{"compound": "C₈H₄O₄Sn(201̄) surface", "space_group": "C2", "system": "H (out of HC) termination above HO (out of HCO), C, C (out of HCO), C (out of HC) and C", "method": "r²SCAN+rVV10", "E_surf [J m⁻²]": 0.28}